DFT results

According to PBEsol + non-self-consistent spin-orbit coupling on rescaled r2SCAN geometries, a free-standing (0001) nanofilm (thickness 2.99 nm) of Ru (ruthenium) in P63/mmc (14 atomic layers, 300 K, current along [11-20]) (remark: not checked against measurements) has a width-normalized ballistic conductance of 57.5 G₀/nm, a ballistic conductance per unit cross-sectional area of 1.50 ×10¹⁵ S/m², a ballistic conductance per area normalized to the bulk value of 1.03 and a σ/σ_bulk (same constant τ) of 0.924. At the PBEsol + non-self-consistent spin-orbit coupling on rescaled r2SCAN geometries level, a free-standing (110) nanofilm (thickness 1.74 nm) of Ag (silver) in Fm-3m (12 atomic layers, 300 K, current along [001]) (remark: not checked against measurements) shows a width-normalized ballistic conductance of 17.1 G₀/nm, a ballistic conductance per unit cross-sectional area of 0.773 ×10¹⁵ S/m², a ballistic conductance per area normalized to the bulk value of 0.888 and a σ/σ_bulk (same constant τ) of 0.744.